First-principles data

| Formula | Space group | System | Theory | Remark | Formation energy [eV] |
|---|---|---|---|---|---|
| SnSi$_4$C$_5$ | P3m1 | neutral antisite Si on the C sublattice (Si$_\text{C}$) (site 2 of 5), 40-site supercell, all Δμ = 0 relative to the elemental phases | LDA | doubtful: it includes the strain energy of another functional's geometry | 3.30 |
| TiSnSe$_4$ (titanium tin selenide) | P3m1 | neutral Se vacancy (V$_\text{Se}$) (site 2 of 4), 24-site supercell, all Δμ = 0 relative to the elemental phases | PBE+D3(BJ) | - | 1.28 |
| Ga$_6$AlAs$_7$ (gallium aluminum arsenide) | Cm | neutral As vacancy (V$_\text{As}$) (site 6 of 7), 42-site supercell, all Δμ = 0 relative to the elemental phases | revPBE | doubtful: it includes the strain energy of another functional's geometry | 2.43 |
| Ca$_2$Rb$_2$AsSb | P4mm | neutral Ca vacancy (V$_\text{Ca}$), 24-atom supercell at +1.5% equibiaxial strain parallel to (001), pure elements as reservoirs | PBEsol | - | 3.89 |
| cubic SnBaO$_3$ | - | neutral interstitial O (O$_\text{i}$), 40-site supercell, all Δμ = 0 relative to the elemental phases | MACE-MPA-0 (machine-learned potential) | - | 1.77 |
| rutile SnO$_2$ | - | neutral interstitial F atom (F$_\text{i}$), 24-atom cell, Sn-rich growth conditions | PBE+D3 | doubtful: it includes the strain energy of another functional's geometry | 1.28 |
| WVS2Se2 | P3m1 | neutral Se antisite on the S site (next to 3 V), 24-atom cell, from the pure elements | PBE | doubtful: it includes the strain energy of another functional's geometry | 0.50 |
| GaAl6BP8 | P-42m | neutral P vacancy (next to 3 Al and 1 Ga), 32-atom cell, from the pure elements | MACE-MPA-0 (machine-learned potential) | - | 3.00 |
| Nb$_2$MoN$_3$ (niobium molybdenum nitride) | P-6m2 | neutral N vacancy (V$_\text{N}$) (next to 3 Mo and 3 Nb), 24-site supercell, all Δμ = 0 relative to the elemental phases | MACE-MPA-0 (machine-learned potential) | - | 2.42 |
| W$_2$Ta$_2$Se$_5$Te$_3$ | P3m1 | neutral interstitial H atom (H$_\text{i}$), 36-site supercell, all Δμ = 0 relative to the elemental phases | PET-OMat-S (machine-learned potential) | doubtful: it includes the strain energy of another functional's geometry | -0.96 |
| tetragonal Fe2B | I4/mcm | neutral Fe vacancy, 24-atom cell, B-rich | r2SCAN | - | 1.82 |
| CuGaSSe | Cc | neutral Se vacancy, under +0.75% of biaxial strain in the (001) plane ({001} on the underlying tetragonal axes), 32-atom cell, from the pure elements | r2SCAN | - | 2.68 |
| Cs2LiGaF6 | P-3m1 | neutral Li interstitial, 30-atom cell, from the pure elements | PBEsol+D3(BJ) | doubtful: it includes the strain energy of another functional's geometry | 0.95 |
| TaNb2N3 | P-6m2 | neutral Nb-on-Ta antisite, 24-atom cell, from the pure elements | PBEsol | - | -0.04 |
| Cd3ZnSSe3 | R3m | neutral Cd vacancy, 32-atom cell, from the pure elements | vdW-DF-cx | doubtful: it includes the strain energy of another functional's geometry | 3.54 |
| NbAlCSi | R3m | neutral Si vacancy (V$_\text{Si}$), 28-site supercell, all Δμ = 0 relative to the elemental phases | LDA | doubtful: it includes the strain energy of another functional's geometry | 1.91 |